Calculated properties

crystal; space group; functional; cell parameter a [angstrom]; unit cell dimension b [angstrom]; cell length c [angstrom]; density [g cm⁻³]; average distance from each atom to its closest neighbor [angstrom]; conventional unit cell angle β [deg]
CdHgSeTe; Pm; r2SCAN; 6.334; 4.513; 9.013; 6.697; 2.718; 90.03